Calculated properties

AlN(0001), with NH2 on three in four of the top Al atoms and NH3 on the rest, reaction Ru(C6H6)(chd) → Ru(C6H6)* + chd (Ru(C6H6)(chd) = (benzene)(1,3-cyclohexadiene)ruthenium), 1.00 nm² cell
functional: rev-vdW-DF2//r²SCAN+rVV10
remark: r2SCAN+rVV10 missed its lab check on barriers; a lower path may exist; a spin crossing wasn't calculated; the path was followed in a higher electronic state; the polar slab has an unscreened field
activation barrier (from the adsorbed state): 2.82 eV
transition-state energy (relative to the separated reactants): 2.28 eV

titanium mononitride (TiN) in Fm-3m, dissolved Pd, chemical potentials bounded by the elemental phases or spontaneous vacancy formation, competing compounds not considered
functional: optB86b-vdW on r²SCAN geometries
remark: not checked against measurements
equilibrium activation energy of diffusion as an interstitial, from its most stable site (Ti-rich): 6.76 eV
equilibrium activation energy of diffusion as an interstitial, from its most stable site (N-rich): 7.83 eV